First-principles data

Ruddlesden-Popper Ba3Sn2O7, stress-free, space group I4/mmm, the ideal Ruddlesden-Popper cell's axes a ≤ b
functional: r²SCAN+rVV10
remark: this method missed its lab check
a-axis soft-mode contribution normalized to the a-axis ionic dielectric constant: 0.39
b-axis soft-mode contribution normalized to the b-axis ionic dielectric constant: 0.39